Computed values

| compound | space group | case | theory | remark | result |
|---|---|---|---|---|---|
| Rh2B3 | P63/mmc | - | PBEsol | - | formation energy -0.18 eV per atom |
| CuCNTe | R3m | - | evGW0@r2SCAN | - | calculated band gap 2.65 eV |
| Zr2CO | R-3m | +1% axial strain in the [0001] direction | r²SCAN | - | phonon-limited resistivity at 300 K 17.3 μΩ cm |
| HfZr4TaN6 (hafnium zirconium tantalum nitride) | P3m1 | - | PBEsol | - | formation energy -1.77 eV per atom |
| AuRh | P-6m2 | on the lattice of IrRh | HSE06 | - | density of states within about 0.2 eV of the Fermi level 0.676 states/eV per atom; spin polarisation near the Fermi level -67.33 %; largest spin moment on one atom 1.210 μB |
| Hf4AgZn | P4/mmm | - | PBEsol | - | density of states within about 0.2 eV of the Fermi level 0.646 states/eV per atom; shear modulus (Hill average) 56.86 GPa; Young's modulus (Hill average) 147.5 GPa; elastic constant C11 192.1 GPa; elastic constant C12 68.82 GPa; elastic constant C13 104.0 GPa |
| Ca-Ag-Al compound Ca2Ag2Al | Immm | - | PBEsol | - | volume 23.3 Å³ per atom |
| Ba-Lu compound BaLu3 | P4/mmm | - | BEEF-vdW | - | elastic Debye temperature 135.3 K |
| Ag-Cu-Al compound AgCuAl2 | R3m | - | PET-OMat-S (machine-learned potential) | - | lowest optical phonon at the zone centre (negative if imaginary) 83.22 cm⁻¹ |
| TiSiC2 | P-4m2 | - | HLE17 | - | electron effective mass 0.60 electron masses |
| TaAu3Zn2 | P4/mmm | - | r2SCAN+SOC | - | formation energy -0.19 eV per atom |
| Mo6GaSi (molybdenum gallium silicide) | Pm-3 | - | PET-MAD-S 1.6 (machine-learned potential) | - | longitudinal speed of sound in a polycrystal 6.198 km/s; transverse speed of sound in a polycrystal 3.609 km/s; elastic Debye temperature 484.5 K |
| Nb2InC (niobium indium carbide) | R3m | - | PBEsol | - | lowest optical phonon at the zone centre (negative if imaginary) 87.41 cm⁻¹ |
| Y2AlC | R-3m | - | PBEsol | - | density of states within about 0.2 eV of the Fermi level 0.751 states/eV per atom; mean Fermi velocity 2.934 10⁵ m/s; shear modulus (Hill average) 35.64 GPa; Young's modulus (Hill average) 91.35 GPa; elastic constant C11 138.0 GPa; elastic constant C12 46.84 GPa |
| CGe7 | P3m1 | - | PBEsol | without LO-TO splitting | highest zone-center phonon 624 cm⁻¹ |
| Mg-Y-Zn compound Mg2YZn3 | P4/mmm | - | HSE06 | without LO-TO splitting | highest zone-center phonon 251 cm⁻¹ |